At the HSE06 level, W<sub>2</sub>RhAl<sub>3</sub> [#166] shows a calculated band gap of 0.00 eV. At the r²SCAN level, PrRhSi [#129] (remark: doubtful: the cell isn't fully relaxed) shows a net magnetic moment of 0.83 μB/atom. According to r2SCAN+D3(BJ), C<sub>20</sub>H<sub>14</sub>F<sub>4</sub>O<sub>4</sub> [#2] (at 2 GPa) (remark: without LO-TO splitting) has a highest zone-center phonon frequency of 3276 cm-1. At the TASK level, C6H12O6Re2S2 [P-1] (at 2 GPa) (remark: doubtful) shows a mean electron effective mass of 5.98 m_e. At the PBEsol level, Ba<sub>2</sub>Au<sub>4</sub>InSi<sub>3</sub> [#115] shows a lowest optical phonon at the zone centre (negative if imaginary) of 38.32 cm⁻¹. According to HISS, Nb<sub>3</sub>Mo<sub>3</sub>SnGe [#146] has a calculated band gap of 0.00 eV. At the r²SCAN level, MgZnSc<sub>4</sub>Se<sub>8</sub> [#216] (-0.5% biaxial strain in the (001) plane) shows a calculated smallest direct gap of 0.950 eV. According to r2SCAN+rVV10, Rh6CoNiAl8 [I4/mmm] (-1.5% biaxial strain in the (001) plane) has a volume of 12.5 Å³/atom. At the PBEsol level, RbK2Cu3P2 [R-3m] (remark: doubtful) shows a mean electron effective mass of 0.39 m_e. According to PBEsol, CoNiAg2 [P-6m2] has a bulk modulus of 159 GPa. At the PBEsol level, Ti4MoCu3 [P4/mmm] shows a density of states within about 0.2 eV of the Fermi level of 1.021 states/eV per atom, a spin polarisation near the Fermi level of -2.00 % and a largest spin moment on one atom of 0.557 μB. According to SevenNet-0 (machine-learned potential), Ti<sub>6</sub>Co<sub>4</sub>Si<sub>3</sub>Ge<sub>3</sub> [#38] (remark: without LO-TO splitting) has a highest zone-center phonon frequency of 411 cm-1. At the BEEF-vdW level, TaPt<sub>2</sub>Ni [#139] (+2% uniaxial strain along [001]) shows a density of states within about 0.2 eV of the Fermi level of 0.435 states/eV per atom, a mean Fermi velocity of 4.751 10⁵ m/s, an energy relative to the unstrained cell of 4.245 meV/atom and a uniaxial stress, positive in tension of 4.625 GPa. According to r²SCAN, MgMnSn [P4/nmm] (spins ferromagnetic) (remark: doubtful: it includes the strain energy of another functional's geometry) has a formation energy of -0.10 eV/atom. At the HSE06 level, AgCu<sub>3</sub> [#12] shows a density of states within about 0.2 eV of the Fermi level of 0.218 states/eV per atom and a mean Fermi velocity of 13.56 10⁵ m/s. At the HSE06 level, Hf4MoS8Te2 [P3m1] shows a calculated band gap of 0.00 eV. According to HSE06+D3(BJ), selenium disulphide [#194] has a calculated band gap of 0.45 eV. At the r2SCAN+D3(BJ) level, SnH<sub>2</sub>F<sub>2</sub> [#15] (at 1 GPa) (remark: doubtful) shows a volume of 11.4 Å³/atom. According to revTPSS, FePd<sub>2</sub>Ni [#10] (at 4 GPa) has a density of states within about 0.2 eV of the Fermi level of 0.901 states/eV per atom, a mean Fermi velocity of 3.232 10⁵ m/s, a spin polarisation near the Fermi level of -68.18 % and a largest spin moment on one atom of 3.058 μB. At the PBEsol level, Mg4S2SeTe [P3m1] shows an elastic Debye temperature of 250.2 K. At the vdW-DF-cx level, Ag<sub>8</sub>Zr [#139] shows a density of states within about 0.2 eV of the Fermi level of 0.651 states/eV per atom. At the MACE-MPA-0 (machine-learned potential) level, Pt<sub>5</sub>Cu<sub>3</sub> [#166] shows an elastic constant C44 of 59.79 GPa, a Poisson's ratio (Hill average) of 0.346, a longitudinal speed of sound in a polycrystal of 4.306 km/s, a transverse speed of sound in a polycrystal of 2.091 km/s and an elastic Debye temperature of 287.7 K. According to BEEF-vdW, Fe<sub>2</sub>Rh<sub>5</sub>Pd [#139] has a calculated band gap of 0.00 eV. According to AM05, PdCuO<sub>2</sub> [#166] has a density of states within about 0.2 eV of the Fermi level of 0.775 states/eV per atom and a mean Fermi velocity of 3.079 10⁵ m/s.